Computed values

Y6Sb5S (C2/m), on the lattice of Y6As5S by r²SCAN-L → DOS near E_F (about ±0.4 eV) 0.192 states/eV per atom
La2Pt4InSn3 (P-4m2) by PET-MAD-S 1.6 (machine-learned potential) (remark: without LO-TO splitting) → highest phonon wavenumber at q = 0 (without LO–TO splitting) 192 1/cm
ordered Zr0.75Ti0.25O2 (P-43m), at 7.5 GPa by r²SCAN+rVV10 → directionally averaged hole effective mass (harmonic mean) 2.271 m₀
Cd2MgTe6Zn3 (Cm), -0.75% biaxial strain in the (010) plane by r2SCAN → maximum first-shell Mg–neighbour separation r_max 2.783 angstrom, strain component in the direction normal to (010) 0.634 %
K2Cd (P6/mmm) by r2SCAN → DOS near E_F (about ±0.2 eV) 0.807 states/eV per atom, average v_F 5.436 10⁵ m/s
KYO2 (P63/mmc), at 10 GPa by PBEsol → calculated band gap 4.12 eV
C11H7N (P21), +2.25% biaxial strain in the (001) plane, other dimensions held by HSE06+D3(BJ) → calculated band gap 3.45 eV
AlO4W (C2/m), +2.4% biaxial strain in the (001) plane by HSE06 → calculated E_g^dir 2.374 eV, energy relative to the unstrained structure 15.14 meV/atom, avg. in-plane stress (+ = tension) 10.35 GPa
PV2 (I4/mcm) by PBEsol → DOS near E_F (about ±0.2 eV) 0.984 states/eV per atom
IrCuS4 (Cmmm) by r2SCAN → ΔH_f -0.05 eV per atom
Be2CuScTe4 (I-42m), on the lattice of Be2CuGaTe4 by r2SCAN → elastic Debye temperature θ_D 195.0 K
BaCaMn4Sb4 (Pm), on the lattice of BaCaMn4Bi4 by PBEsol → calculated band gap 0.00 eV